an isolated pair of neutral K and Ga atoms, lowest electronic state found, relative to the separate atoms / scalar-relativistic LDA (remark: not checked against measurements) / potential energy of interaction with the atoms 1.8 Å apart 4.423 eV / potential energy of interaction with the atoms 2 Å apart 2.011 eV / potential energy of interaction with the atoms 2.2 Å apart 0.735 eV / potential energy of interaction with the atoms 2.4 Å apart 0.084 eV / potential energy of interaction with the atoms 2.6 Å apart -0.314 eV / potential energy of interaction with the atoms 2.8 Å apart -0.618 eV